Simulation summary

diamond cubic elemental silicon, (Nᵢ + Nᵢ) complex, in its lowest form at each charge
functional: hybrid DFT (HSE06)
lowest principal value of the force dipole tensor at defect charge q = 0 (positive when it dilates the crystal): -3.8 eV
P_2 (q = 0), elastic dipole tensor eigenvalue with P_1 ≤ P_2 ≤ P_3 (positive for expansion): 6.1 eV
P_1 in the 0 charge state (elastic dipole principal values ordered P_1 ≥ P_2 ≥ P_3, positive for dilatation of the crystal): 22.5 eV

L12 scandium trialuminide in Pm-3m, point defect S_Al
functional: DFT (PBEsol)
remark: not checked against measurements
lowest principal elastic dipole moment (positive sign: defect expands the lattice): -2.1 eV
P_2, elastic dipole tensor eigenvalue with P_1 ≤ P_2 ≤ P_3 (positive for expansion): -2.1 eV
P_1 (elastic dipole principal values ordered P_1 ≥ P_2 ≥ P_3, positive for dilatation of the crystal): 6.4 eV

hexagonal lanthanum(III) oxide in P-3m1, (v_O + Si_La) complex, in its lowest form at each charge
functional: DD-r²SCAN
remark: not checked against measurements
lowest eigenvalue of the elastic dipole tensor in charge state +3, with the Fermi level at the VBM (positive for lattice expansion): -13.3 eV
elastic dipole P_mid (intermediate eigenvalue, positive for outward expansion of the crystal), charge +3, E_F = VBM: -7.8 eV
highest elastic dipole principal value for the defect with charge +3, Fermi level at the top of the valence band (expansion positive): 7.3 eV

hexagonal gallium(III) nitride, point defect Co_Ga, in its lowest form at each charge
functional: DD-r²SCAN
remark: not checked against measurements
lowest eigenvalue of the elastic dipole tensor in charge state +1, with the Fermi level at the VBM (positive for lattice expansion): -2.1 eV
elastic dipole P_mid (intermediate eigenvalue, positive for outward expansion of the crystal), charge +1, E_F = VBM: 1.0 eV
highest elastic dipole principal value for the defect with charge +1, Fermi level at the top of the valence band (expansion positive): 1.0 eV

B1 magnesia, (F_O + B_Mg) complex, in its lowest form at each charge
functional: DFT (r2SCAN)
remark: not checked against measurements
lowest eigenvalue of the elastic dipole tensor in charge state +2, with the Fermi level at the VBM (positive for lattice expansion): 2.6 eV
elastic dipole P_mid (intermediate eigenvalue, positive for outward expansion of the crystal), charge +2, E_F = VBM: 4.4 eV
highest elastic dipole principal value for the defect with charge +2, Fermi level at the top of the valence band (expansion positive): 9.9 eV

α-Al2O3 in R-3c, Mo on Al's site, in its lowest form at each charge
functional: hybrid DFT (HSE06)
remark: the supercell may bias an open shell's anisotropy; not checked against measurements
lowest principal value of the force dipole tensor at defect charge q = 0 (positive when it dilates the crystal): 13.4 eV
P_2 (q = 0), elastic dipole tensor eigenvalue with P_1 ≤ P_2 ≤ P_3 (positive for expansion): 15.3 eV
P_1 in the 0 charge state (elastic dipole principal values ordered P_1 ≥ P_2 ≥ P_3, positive for dilatation of the crystal): 15.3 eV

C16 copper dialuminide, point defect Al_Cu
functional: DFT (r2SCAN)
remark: not checked against measurements
lowest principal elastic dipole moment (positive sign: defect expands the lattice): 5.1 eV
P_2, elastic dipole tensor eigenvalue with P_1 ≤ P_2 ≤ P_3 (positive for expansion): 5.1 eV
P_1 (elastic dipole principal values ordered P_1 ≥ P_2 ≥ P_3, positive for dilatation of the crystal): 6.2 eV

alpha-titanium in P6₃/mmc, point defect Co_Ti
functional: DFT (PBEsol)
remark: this method missed its lab check
lowest principal elastic dipole moment (positive sign: defect expands the lattice): -7.3 eV
P_2, elastic dipole tensor eigenvalue with P_1 ≤ P_2 ≤ P_3 (positive for expansion): -5.5 eV
P_1 (elastic dipole principal values ordered P_1 ≥ P_2 ≥ P_3, positive for dilatation of the crystal): -5.5 eV

tetragonal rutile stannic oxide, point defect Mn_Sn, in its lowest form at each charge
functional: hybrid DFT (HSE06)
remark: the supercell may bias an open shell's anisotropy; not checked against measurements
lowest eigenvalue of the elastic dipole tensor in charge state -1, with the Fermi level at the VBM (positive for lattice expansion): -8.0 eV
elastic dipole P_mid (intermediate eigenvalue, positive for outward expansion of the crystal), charge -1, E_F = VBM: -1.8 eV
highest elastic dipole principal value for the defect with charge -1, Fermi level at the top of the valence band (expansion positive): -0.6 eV

ordered Hf₀.₅Zr₀.₅O₂ in Pc, (v_Zr + v_O) complex, an ordered alloy, in its lowest form at each charge
functional: HSEsol
remark: not checked against measurements
lowest eigenvalue of the elastic dipole tensor in charge state -4, with the Fermi level at the VBM (positive for lattice expansion): 2.9 eV
elastic dipole P_mid (intermediate eigenvalue, positive for outward expansion of the crystal), charge -4, E_F = VBM: 17.2 eV
highest elastic dipole principal value for the defect with charge -4, Fermi level at the top of the valence band (expansion positive): 18.0 eV

o-hafnium dioxide in Pca2₁, point defect v_Hf, in its lowest form at each charge
functional: hybrid DFT (HSE06)
remark: a doubtful state; not checked against measurements
lowest eigenvalue of the elastic dipole tensor in charge state -4, with the Fermi level at the VBM (positive for lattice expansion): 7.5 eV
elastic dipole P_mid (intermediate eigenvalue, positive for outward expansion of the crystal), charge -4, E_F = VBM: 20.0 eV
highest elastic dipole principal value for the defect with charge -4, Fermi level at the top of the valence band (expansion positive): 20.7 eV

baddeleyite (zirconium oxide), (v_O + v_O) complex, in its lowest form at each charge
functional: DFT (r2SCAN)
remark: the supercell may bias an open shell's anisotropy; not checked against measurements
lowest eigenvalue of the elastic dipole tensor in charge state -1, with the Fermi level at the VBM (positive for lattice expansion): -5.8 eV
elastic dipole P_mid (intermediate eigenvalue, positive for outward expansion of the crystal), charge -1, E_F = VBM: -2.3 eV
highest elastic dipole principal value for the defect with charge -1, Fermi level at the top of the valence band (expansion positive): 4.5 eV

C in Fd-3m, Ag on C's site, in its lowest form at each charge
functional: DD-r²SCAN
remark: the spin is unsure
lowest eigenvalue of the elastic dipole tensor in charge state -1, with the Fermi level at the VBM (positive for lattice expansion): 37.5 eV
elastic dipole P_mid (intermediate eigenvalue, positive for outward expansion of the crystal), charge -1, E_F = VBM: 37.5 eV
highest elastic dipole principal value for the defect with charge -1, Fermi level at the top of the valence band (expansion positive): 51.6 eV

wurtzite aluminium nitride, point defect Li_Al, in its lowest form at each charge
functional: DFT (r2SCAN)
remark: not checked against measurements
lowest principal value of the force dipole tensor at defect charge q = 0 (positive when it dilates the crystal): 2.6 eV
P_2 (q = 0), elastic dipole tensor eigenvalue with P_1 ≤ P_2 ≤ P_3 (positive for expansion): 4.5 eV
P_1 in the 0 charge state (elastic dipole principal values ordered P_1 ≥ P_2 ≥ P_3, positive for dilatation of the crystal): 8.4 eV

α-quartz silicon dioxide in P3₂21, (F_O + F_O) complex, in its lowest form at each charge
functional: DFT (r2SCAN)
remark: not checked against measurements
lowest principal value of the force dipole tensor at defect charge q = 0 (positive when it dilates the crystal): -2.9 eV
P_2 (q = 0), elastic dipole tensor eigenvalue with P_1 ≤ P_2 ≤ P_3 (positive for expansion): 0.3 eV
P_1 in the 0 charge state (elastic dipole principal values ordered P_1 ≥ P_2 ≥ P_3, positive for dilatation of the crystal): 9.2 eV

4H-carborundum, point defect Nᵢ, in its lowest form at each charge
functional: hybrid DFT (HSE06)
remark: not checked against measurements
lowest eigenvalue of the elastic dipole tensor in charge state -1, with the Fermi level at the VBM (positive for lattice expansion): 5.8 eV
elastic dipole P_mid (intermediate eigenvalue, positive for outward expansion of the crystal), charge -1, E_F = VBM: 6.2 eV
highest elastic dipole principal value for the defect with charge -1, Fermi level at the top of the valence band (expansion positive): 33.9 eV

InGaZnO4 in P2/m, interstitial H, with its cations ordered, in its lowest form at each charge
functional: DFT (r2SCAN)
remark: not checked against measurements
lowest eigenvalue of the elastic dipole tensor in charge state +1, with the Fermi level at the VBM (positive for lattice expansion): 1.9 eV
elastic dipole P_mid (intermediate eigenvalue, positive for outward expansion of the crystal), charge +1, E_F = VBM: 4.9 eV
highest elastic dipole principal value for the defect with charge +1, Fermi level at the top of the valence band (expansion positive): 10.5 eV

β-gallia in C2/m, point defect Pt_Ga, in its lowest form at each charge
functional: DFT (r2SCAN)
remark: not checked against measurements
lowest eigenvalue of the elastic dipole tensor in charge state +1, with the Fermi level at the VBM (positive for lattice expansion): 1.6 eV
elastic dipole P_mid (intermediate eigenvalue, positive for outward expansion of the crystal), charge +1, E_F = VBM: 4.0 eV
highest elastic dipole principal value for the defect with charge +1, Fermi level at the top of the valence band (expansion positive): 5.1 eV

β-trisilicon tetranitride, point defect Hg_Si, in its lowest form at each charge
functional: DFT (r2SCAN)
remark: not checked against measurements
lowest eigenvalue of the elastic dipole tensor in charge state -2, with the Fermi level at the VBM (positive for lattice expansion): 20.9 eV
elastic dipole P_mid (intermediate eigenvalue, positive for outward expansion of the crystal), charge -2, E_F = VBM: 31.4 eV
highest elastic dipole principal value for the defect with charge -2, Fermi level at the top of the valence band (expansion positive): 32.0 eV

MnP-type nickel monosilicide in Pnma, (v_Ni + Sn_Ni) complex, in the lowest form on its migration path
functional: RPBE
remark: a rival form or path lies close; not checked against measurements
lowest principal elastic dipole moment (positive sign: defect expands the lattice): 7.0 eV
P_2, elastic dipole tensor eigenvalue with P_1 ≤ P_2 ≤ P_3 (positive for expansion): 11.0 eV
P_1 (elastic dipole principal values ordered P_1 ≥ P_2 ≥ P_3, positive for dilatation of the crystal): 13.0 eV

B4 zinc(II) oxide, point defect v_Zn, in its lowest form at each charge
functional: DD-r²SCAN
remark: not checked against measurements
lowest principal value of the force dipole tensor at defect charge q = 0 (positive when it dilates the crystal): 3.8 eV
P_2 (q = 0), elastic dipole tensor eigenvalue with P_1 ≤ P_2 ≤ P_3 (positive for expansion): 4.6 eV
P_1 in the 0 charge state (elastic dipole principal values ordered P_1 ≥ P_2 ≥ P_3, positive for dilatation of the crystal): 4.8 eV

sinoite (disilicon dinitride oxide), point defect Mgᵢ, in the lowest form on its migration path
functional: hybrid DFT (HSE06)
remark: not checked against measurements
lowest eigenvalue of the elastic dipole tensor in charge state +2, with the Fermi level at the VBM (positive for lattice expansion): -11.1 eV
elastic dipole P_mid (intermediate eigenvalue, positive for outward expansion of the crystal), charge +2, E_F = VBM: -11.1 eV
highest elastic dipole principal value for the defect with charge +2, Fermi level at the top of the valence band (expansion positive): -9.0 eV

diamond-cubic germanium in Fd-3m, vanadium interstitial, in the lowest form on its migration path
functional: hybrid DFT (HSE06)
remark: a doubtful electronic state; the same calculation in r2SCAN missed its lab check
lowest eigenvalue of the elastic dipole tensor in charge state +1, with the Fermi level at the VBM (positive for lattice expansion): 4.6 eV
elastic dipole P_mid (intermediate eigenvalue, positive for outward expansion of the crystal), charge +1, E_F = VBM: 6.0 eV
highest elastic dipole principal value for the defect with charge +1, Fermi level at the top of the valence band (expansion positive): 6.0 eV

argutite (germanium oxide), (Hᵢ + N_O) complex, in its lowest form at each charge
functional: hybrid DFT (HSE06)
remark: not checked against measurements
lowest principal value of the force dipole tensor at defect charge q = 0 (positive when it dilates the crystal): 2.6 eV
P_2 (q = 0), elastic dipole tensor eigenvalue with P_1 ≤ P_2 ≤ P_3 (positive for expansion): 5.3 eV
P_1 in the 0 charge state (elastic dipole principal values ordered P_1 ≥ P_2 ≥ P_3, positive for dilatation of the crystal): 7.7 eV